Calculated properties

* Cu(111) on ZrO2(−111) (baddeleyite structure): r2SCAN+rVV10 interfacial distance 1.72 Å
* Pd(001) on ZnGa2O4(001) (spinel structure): r2SCAN+rVV10 interfacial distance 1.54 Å